Crystal	Symmetry	System	Functional	Result
rhombohedral BaPd2Au (10-10)	R-3m	4.0 Å thick film	optB88-vdW	workfunction 3.6 eV
tetragonal Ta2CuPtPd12	I4/mmm	-	HSE06	atomic volume 15 Å3/atom